First-principles data

[r2SCAN meta-GGA] Mg2Ir3Sn2 (R-3m): g(E_F) = 0.49 per eV per atom
[r2SCAN meta-GGA] Pd2ZnAl3 (P4/mmm): g(E_F) = 0.18 per eV per atom
[r2SCAN meta-GGA] La2BiNF (I-4m2): g(E_F) = 0.17 per eV per atom
[r2SCAN meta-GGA] HfRh3Al2 (P4/mmm): g(E_F) = 0.34 per eV per atom
[r2SCAN meta-GGA] In2Sn5 (Immm): g(E_F) = 0.48 per eV per atom
[r2SCAN meta-GGA] Ti2CuAl3 (R-3m): g(E_F) = 0.40 per eV per atom
[r2SCAN meta-GGA] ScNbRh6 (Fm-3m): g(E_F) = 0.60 per eV per atom
[r2SCAN meta-GGA] Sc2Si3 (Fdd2): g(E_F) = 0.33 per eV per atom
[r2SCAN meta-GGA] ZrPd5Pt6 (Immm): g(E_F) = 1.15 per eV per atom
[r2SCAN meta-GGA] BaIrSn (P2_1/c): g(E_F) = 0.50 per eV per atom
[r2SCAN+rVV10] YMgBi2 (P4/nmm): g(E_F) = 0.27 per eV per atom
[r2SCAN meta-GGA] CeAuAl (Pnma): g(E_F) = 0.95 per eV per atom